Computed values

crystal; symmetry; case; theory; remark; γ_surf [J m-2]; observed
PtPdGe2; Pmn21; (100) surface, 7.3 Å film; AM05; doubtful: it includes the strain energy of another functional's geometry; 1.44; -
BiSn3Ni3; Cm; (010) facet, 4.1 Å film; MACE-MPA-0 (machine-learned potential); -; 0.75; -
zinc-blende InP; F-43m; (110) surface, 8.3 Å film; revPBE; doubtful: it includes the strain energy of another functional's geometry; 0.49; surface energy 0.86 J/m² (single crystal, (110) face, indentation bend fracture)
AuSb2; Pa-3; (001) facet, 10.0 Å film; PBE; doubtful: it includes the strain energy of another functional's geometry; 0.45; -
cassiterite (SnO2); -; (100) facet, 9.5 Å film; rigid-ion Morse (force field); -; 2.20; -
HfTiO4; P21212; (010) surface, 7.6 Å film; PET-OMAD-S+D3(BJ) (machine-learned potential); -; 1.79; -
Cu5Zn2; R-3m; (11-20) surface, 3.9 Å film; PBE; -; 1.35; -
Al2NP; R3m; (11-20) facet, 6.9 Å film; PET-OMat-S (machine-learned potential); -; 0.49; -
BiPdHf; I4mm; (110) facet, 11.9 Å film; PBE; -; 0.98; -
Al2Cu; P-3m1; (10-10) surface, 12.3 Å film; PBE; doubtful: it includes the strain energy of another functional's geometry; 1.13; -
TaTiSi4; P2/c; (010) facet, 8.6 Å film; r2SCAN; doubtful: it includes the strain energy of another functional's geometry; 2.39; -
AlAgO2; Pna21; (010) facet, 10.3 Å film; PBE; doubtful: it includes the strain energy of another functional's geometry; 1.28; -
ZnCdSSe; R3m; (11-20) facet, 8.0 Å film; r2SCAN; -; 0.30; -
cubic HgTe; F-43m; (110) facet, 6.9 Å film; PET-OMat-S (machine-learned potential); -; 0.12; -
In3As2Sb; P3m1; (11-20) facet, 8.8 Å film; SevenNet-l3i5+D3(BJ) (machine-learned potential); -; 0.52; -
NiTiZrSi3; Amm2; (010) facet, 3.7 Å film; PET-OMat-S (machine-learned potential); -; 1.50; -